DFT results

| compound | space group | method | net moment [μB/atom] |
|---|---|---|---|
| HfNb₃N₆ | P2₁/m, No. 11 | r2SCAN meta-GGA | 0.00 |